## Nd2Zn3Ge6 (space group Cmcm)
r2SCAN results
DOS at the Fermi level: 0.19 per eV per atom

## Ca3PtBi2 (space group #62)
r2SCAN+rVV10 results
DOS at the Fermi level: 0.032 per eV per atom

## Y3Fe2Ge4 (space group #12)
r2SCAN results
DOS at the Fermi level: 0.45 per eV per atom

## SrIn3 (space group #194)
r2SCAN results
DOS at the Fermi level: 0.57 per eV per atom